Calculated properties

According to RPBE ΔSCF on r²SCAN+rVV10 geometries, a surface Ru atom (bonded to 6 Al and 4 Ru, and to W of the adsorbate; 0.1 Å above the adsorbate-free surface's top heavy atom) beside reacted WF6 (split into F4W (on Al and Ru) and 2 × F (on Al and Ru)) on clean (110) surface of RuAl (coverage 1.00 per nm²) (remark: its lab check passed, but had no case like this; other products may be lower) has a XPS chemical shift of Ru 3d5/2 from the substrate component of 0.75 eV.